First-principles data

crystal, symmetry, case, method, remark, result
gallium nitride, P6₃mc, "periodically ordered alloy containing 1 Sc_Ga per 6 Ga lattice sites, wurtzite, charge-neutral Ga₅ScN₆ supercell, space group P31m, uniaxial tension along [0001], other stress components relaxed", GGA-PBEsol, not checked against measurements; earlier instabilities weren't tested, "ideal tensile strength (ITS, first local maximum in true stress) 29.3 GPa; nominal tensile strain at the stress maximum 14.3 %; relative change in ideal tensile strength (ITS) compared with the undoped material -12.6 %"
silicon, Fd-3m, "periodically ordered alloy containing 1 B_Si per 32 Si lattice sites, cell formula Si₃₁B, SG I-43m, charge 0, tensile axis [111], other σij = 0", RPBE, not checked against measurements; earlier instabilities weren't tested; the crystal gives way abruptly, "ideal tensile strength (ITS, first local maximum in true stress) 18.9 GPa; nominal tensile strain at the stress maximum 16.9 %"
AlN, P63mc, "wurtzite structure, in tension along [2-1-13], other stresses relaxed", RPBE, the same calculation in r2SCAN missed its lab check, "ideal tensile strength (ITS, first local maximum in true stress) 40.3 GPa"
GaAs, F-43m, "ordered alloy with Al on 1 of 8 Ga sites, neutral Ga7AlAs8 cell of symmetry F-43m, in tension along [111], other stresses relaxed", HSE06 on r²SCAN geometries, "not checked against measurements; a rough estimate, from a coarse k-mesh; earlier instabilities weren't tested", ideal tensile strength (ITS) estimate at the critical strain from r2SCAN 13.1 GPa